Formula & Symmetry & System & Method & Remark & Result & observed \\
\hline
TaMoN$_2$ & Pmm2 & neutral molybdenum vacancy defect, supercell of 32 atoms & revTPSS & - & DOS near E$_F$ (about ±0.4 eV) 0.261 states/eV per atom & - \\
GeCr$_2$SiTe$_6$ & R3 & - & MACE-MPA-0+D3(BJ) (machine-learned potential) & without LO-TO splitting & top zone-centre optical mode 400 cm⁻¹ & - \\
LaNiZn(10$\bar{1}$0) slab & P$\bar{6}$2m & t$_{film}$ = 6.3 Å & GGA-PBE & - & E$_{vac}$ − E$_F$ 2.72 eV & - \\
ordered MoSe$_{1.75}$Te$_{0.25}$ & P3m1 & - & PBE+D3(BJ) & - & calculated largest eigenvalue gap in the neighborhood of the Fermi level 0.521 eV; calculated HOMO-LUMO energy gap ΔE$_{HL}$ 0.521 eV & - \\
Hf$_2$GaSb$_3$ & P$\bar{4}$m2 & germanium replacing gallium, 1 out of 4 & PET-MAD-S 1.6 (machine-learned potential) & - & ΔE$_{sub}$ 0.15 eV & - \\
defect chalcopyrite CdGa2Se4 & I-4 & neutral Cd vacancy, 35-atom cell, from the pure elements & GGA-PBEsol & - & defect formation energy 3.13 eV & - \\
ordered Hf$_{0.5}$Ti$_{0.5}$Ge & Amm2 & - & GGA-PBEsol & - & DOS near E$_F$ (about ±0.2 eV) 0.454 states/eV per atom; average band velocity magnitude at E$_F$ 4.075 10⁵ m/s & - \\
HfZrTi2O8 & Pm & - & optB88-vdW & doubtful: it includes the strain energy of another functional's geometry & excess enthalpy over a mechanical mixture of Pmn21 ZrTiO$_4$ and Pmn21 HfTiO$_4$ 0.657 meV atom⁻¹ & - \\
Mg2PbO4 & Fd-3m & - & DFT-LDA & - & electron effective mass 0.13 m_0 & - \\
Ga$_3$P$_2$As(11$\bar{2}$0) slab & P3m1 & t$_{film}$ = 3.9 Å & vdW-DF-cx & - & IP 5.37 eV & - \\
B$_2$NP(11$\bar{2}$0) slab & R3m & t$_{film}$ = 8.7 Å & LAK & - & IP 5.07 eV & - \\
SnO & Pmn21 & sheet, 1 layer & HSE06@PBE & - & calculated smallest valence-to-conduction band gap at the same k-point 3.656 eV & bulk SnO (P4/nmm): smallest direct gap = 2.5 eV \\